First-principles data

We ran r2SCAN+D4 on a sulfur atom occupying a bromine lattice site (S_{Br}) in Zn₂PBr (P4̄m2) (1 in 8) and found that its ΔE_sub is 0.77 eV. When YAuCuSi₂(100) (I4̄m2) (10.1 Å film) is calculated with r²SCAN, the density of states within about 0.2 eV of the Fermi energy is 0.361 states/eV per atom. We ran optB88-vdW on TaMo₂C(112̄0) (P6₃/mmc) (6.0 Å film) (remark: doubtful: it includes the strain energy of another functional's geometry) and found that its surface formation energy is 2.85 J/m2. When Cs substituting for K in K2RuF2Cl4 (C2/m) (1 in 8) is calculated with HSE06 (remark: doubtful), the calculated largest energy gap near the Fermi level is 2.228 eV.